Computed values

Si0.5Ge0.5(100)-(2×1), with one H on each dimer atom, then modified (added HCl: 4.9 per nm²), recoil ejection of GeH2 from the surface, kick along the outward normal to the group GeH2 as a whole, which has 1 Ge-Si and 1 Ge-Ge bonds to the surface and whose Ge lies 3.36 Å below the highest atom, 1.22 nm² cell at 0 K, one trajectory after a recoil of 5.831 eV / r2SCAN molecular dynamics / spin magnetic moment within the atom-centered spheres of the GeH2 at 13.99 fs into the trajectory: 0.00 Bohr magnetons / spin magnetic moment within the atom-centered spheres of the GeH2 at 29.39 fs into the trajectory: 0.00 Bohr magnetons / spin magnetic moment within the atom-centered spheres of the GeH2 at 49.19 fs into the trajectory: 0.00 Bohr magnetons / spin magnetic moment within the atom-centered spheres of the GeH2 at 77.79 fs into the trajectory: 0.00 Bohr magnetons / spin magnetic moment within the atom-centered spheres of the GeH2 at 123.2 fs into the trajectory: 0.00 Bohr magnetons / spin magnetic moment within the atom-centered spheres of the GeH2 at 180.55 fs into the trajectory: 0.00 Bohr magnetons